Simulation summary

* ordered Hf₀.₅Zr₀.₅O₂ (space group No. 7), substitutional strontium impurity at the hafnium site next to a substitutional strontium impurity at the hafnium site, polar orthorhombic phase, Hf and Zr in alternate (001) planes, charge -1, spin 1/2, about C1 symmetry, nucleus: Zr with 7 O at 2.03 to 2.38 Å, 2.11 Å from the atom with the most spin: r²SCAN on HSE06 geometries (remark: this charge is never the stable one; the isotropic part is numerically unsure by about 3 MHz; the isotropic part lacks core polarization; in a test radical the isotropic part was over 25% off the all-electron value) isotropic hyperfine parameter a for zirconium-91 12.5 MHz